Computed values

crystal  space group  method  result
CaH$_{6}$Ti  R-3m  PET-MAD-S 1.6 (machine-learned potential)  average volume per atom 10 Å3/atom
Ga$_{6}$Ta$_{5}$  Cmmm  r2SCAN meta-GGA  density ρ 12.36 g cm⁻³; average nearest-neighbor distance 2.626 Å; unit cell dimension a 4.459 Å; b lattice parameter 27.96 Å; length of lattice vector c 2.850 Å; mean first-shell distance at the Ta site 2.909 Å